Computed values

Crystal  Symmetry  System  Theory  Remark  Result
Cu2BiO3  P2_1/c, #14  -  AM05  -  DOS near E_F (about ±0.4 eV) 0.424 states/eV per atom
Ni4AgIn  F-43m, #216  substitutional iron on the nickel site (Fe(Ni)), substitution level 1/16  optB88-vdW  -  DOS near E_F (about ±0.4 eV) 0.995 states/eV per atom; spin polarization near E_F -4.69 %; total magnetic moment per cell 3.27 μB; maximum local spin moment 2.611 μB
CrAu6In  P4/mmm, #123  -  r²SCAN+rVV10  not the ground state  DOS near E_F (about ±0.4 eV) 0.364 states/eV per atom; spin polarization near E_F 6.21 %; maximum local spin moment 3.975 μB
CaCu2As2  Cmme, #67  -  GGA-PBEsol  -  DOS near E_F (about ±0.4 eV) 0.278 states/eV per atom
1T-titanium disulphide  -  substitutional bismuth on the sulfur site (Bi(S)), substitution level 1/18  rVV10  -  DOS near E_F (about ±0.4 eV) 0.466 states/eV per atom
As8Te3  C2/m, #12  -  r²SCAN+rVV10  doubtful: the average over energy may be far from the value at the Fermi level itself, and can even change the other way  DOS near E_F (about ±0.4 eV) 0.196 states/eV per atom
Mg4La3  I4/mmm, #139  -  HSE06  -  DOS near E_F (about ±0.4 eV) 0.773 states/eV per atom
Au2Cu3InSn6  Cm, #8  neutral missing copper atom (V(Cu)) (next to 1 Au, 1 Cu and 6 Sn), 36-site supercell  HSE06  -  DOS near E_F (about ±0.4 eV) 0.307 states/eV per atom
CoNiCu2  P-6m2, #187  substitutional zinc on the cobalt site (Zn(Co)), 12.5% Zn-doped  r²SCAN  -  DOS near E_F (about ±0.4 eV) 0.766 states/eV per atom; spin polarization near E_F -50.04 %; total magnetic moment per cell 15.22 μB; maximum local spin moment 1.937 μB
Ba3Ge2Te6  I4/mmm  neutral N interstitial, 33-atom cell  MS-B86bl  doubtful: the average over energy may be far from the value at the Fermi level itself, and can even change the other way  DOS near E_F (about ±0.4 eV) 0.291 states/eV per atom
Nb2W2S3Se5  Pm  neutral W vacancy (next to 2 S and 4 Se), 24-atom cell  HISS  -  DOS near E_F (about ±0.4 eV) 0.103 states/eV per atom
SrMg4Zn  Pmma, #51  -  vdW-DF-cx  -  DOS near E_F (about ±0.4 eV) 0.502 states/eV per atom
D019 Ti3In  -  substitutional hafnium on the titanium site (Hf(Ti)), substitution level 1/18  BEEF-vdW  -  DOS near E_F (about ±0.4 eV) 1.301 states/eV per atom
CaAuAl4Ge2  R-3m, #166  neutral missing germanium atom (V(Ge)), 32-site supercell  TASK  -  DOS near E_F (about ±0.4 eV) 0.152 states/eV per atom
Ni2AlO4  I4_1/amd, #141  substitutional zinc on the aluminum site (Zn(Al)), substitution level 1/4  r²SCAN+rVV10  -  DOS near E_F (about ±0.4 eV) 0.383 states/eV per atom; spin polarization near E_F 96.69 %; total magnetic moment per cell 11 μB; maximum local spin moment 1.302 μB
ruthenium triiodide (RuI3)  P6_3/mcm, #193  substitutional manganese on the ruthenium site (Mn(Ru)), substitution level 1/6  r²SCAN  doubtful: the cells may be in different spin or electronic states, so their differences needn't come from the stated change  DOS near E_F (about ±0.4 eV) 0.637 states/eV per atom
Ca3Hg2As4  C2/m  -  vdW-DF3-opt1  -  DOS near E_F (about ±0.4 eV) 0.140 states/eV per atom
MgIn2  I4/mmm, #139  neutral magnesium-on-indium antisite (Mg(In)), 27-site supercell  GGA-PBEsol  -  DOS near E_F (about ±0.4 eV) 0.432 states/eV per atom
RuCo5Cu2  P-6m2, #187  substitutional manganese on the cobalt site (Mn(Co)) (site 2 of 3), 20% Mn-doped  AM05  doubtful  DOS near E_F (about ±0.4 eV) 1.182 states/eV per atom; spin polarization near E_F -13.86 %; total magnetic moment per cell 4.428 μB; maximum local spin moment 1.506 μB
NbFe2  Fd-3m, #227  -  HSEsol  -  DOS near E_F (about ±0.4 eV) 0.672 states/eV per atom; spin polarization near E_F 45.28 %; maximum local spin moment 2.801 μB
Ca2AgAl7  P-4m2, #115  -  LDA  -  DOS near E_F (about ±0.4 eV) 0.276 states/eV per atom
BaSrPdAg  F-43m, #216  neutral missing strontium atom (V(Sr)), 32-site supercell  HSE06  -  DOS near E_F (about ±0.4 eV) 0.403 states/eV per atom
W2CoRuCu3Ni  C2/m, #12  -  r²SCAN  -  DOS near E_F (about ±0.4 eV) 0.801 states/eV per atom; spin polarization near E_F 9.48 %; arithmetic mean of the Voigt and Reuss shear moduli 72.74 GPa; E_Hill 197.6 GPa; maximum local spin moment 1.731 μB; Poisson's ratio ν_H in the Hill approximation 0.358
CaAu10Ag2  P-1  Zn substituting for Ag, 1 in 4  HSE06  -  DOS near E_F (about ±0.4 eV) 0.236 states/eV per atom
4H(a)-tantalum(IV) selenide  -  substitutional palladium on the tantalum site (Pd(Ta)) (site 1 of 3), substitution level 1/16  r²SCAN+D3(BJ)  doubtful: the cells may differ in a second way, such as a distortion that only some of them made, so their differences needn't come from the stated change  DOS near E_F (about ±0.4 eV) 0.495 states/eV per atom
AlB2-type magnesium diboride  P6/mmm, #191  -  WC  -  DOS near E_F (about ±0.4 eV) 0.229 states/eV per atom
ZrTi2V3C6  C2/m  -  HSE06  -  DOS near E_F (about ±0.4 eV) 0.319 states/eV per atom
Zr2Ta3C5  I4/mmm  neutral Ta vacancy (site 2 of 2), 50-atom cell  BEEF-vdW  -  DOS near E_F (about ±0.4 eV) 0.246 states/eV per atom
BaMg6Zn4  P-6m2, #187  neutral native magnesium interstitial (Mg(i)), 33-site supercell  OFR2  -  DOS near E_F (about ±0.4 eV) 0.379 states/eV per atom
BaPd4SnP2  P4/mmm, #123  neutral phosphorus-on-tin antisite (P(Sn)), 32-site supercell  r²SCAN  -  DOS near E_F (about ±0.4 eV) 0.548 states/eV per atom
Zr6CuBi2  P-62m, #189  substitutional lead on the bismuth site (Pb(Bi)), 16.7% Pb-doped  GGA-PBEsol  -  DOS near E_F (about ±0.4 eV) 0.898 states/eV per atom
Y6As5S  C2/m, #12  substitutional gadolinium on the yttrium site (Gd(Y)) (site 2 of 2), substitution level 1/18  HSE06  -  DOS near E_F (about ±0.4 eV) 0.142 states/eV per atom; spin polarization near E_F 0.95 %; total magnetic moment per cell 7.063 μB; maximum local spin moment 7.063 μB